When rhombohedral La2BCl (R-3m) is calculated with DFT-HSE06 (remark: without LO-TO splitting), the highest-frequency Γ mode without LO–TO splitting is 416 cm^-1.